Computed values

With ωB97X-D3(BJ), we obtain for the gas-phase IrCl₃ + SiHCl₃ silylation product complex before separation into Ir(SiCl₃)Cl₂ and HCl (triplet state) an entropy relative to the separated reactants at 298 K and 1 bar of -152.6 J/(mol K), a Hirshfeld group charge Q of the atoms originating from the first reactant of -0.10 e and a total spin population on the atoms of the first reactant of 2.00.

With r2SCAN meta-GGA, we obtain for Ag replacing Hf in baddeleyite-type HfO₂ (q = +1) (remark: such values missed their lab check) a ΔE_B(O 1s) w.r.t. perfect bulk (initial-state approx., 1 atom, 3.4 Å from defect center) of 0.23 eV, a ΔE_B(O 1s) w.r.t. perfect bulk (initial-state approx., 1 atom, 3.6 Å from defect center) of 0.22 eV and a ΔE_B(O 1s) w.r.t. perfect bulk (initial-state approx., 1 atom, 4.3 Å from defect center) of 0.49 eV.

With r2SCAN meta-GGA, we obtain for a Zn atom (bonded to 4 O; 3.48 Å from the defect) at an O vacancy holding one H (charge +1; as H on metal; the missing O was bonded to 3 In and 1 Zn; nearest metals In at 1.8 Å, In at 2.0 Å, Zn at 2.2 Å, In at 2.4 Å and In at 3.4 Å) in amorphous indium zinc oxide with an atomic In:Zn ratio of 5:1 (remark: such values missed their lab check; a learned potential made the glass; includes a lasting rearrangement of the glass) a ⁶⁷Zn quadrupole coupling C_Q (eQV_zz/h) of -23.5 MHz and an EFG tensor asymmetry of 0.46.

Calculations on Pd on N's site in VN (P-6m2) with optB86b-vdW on r²SCAN geometries (remark: not checked against measurements) yield a solution energy of Pd relative to bulk Pd and N₂ of 9.75 eV.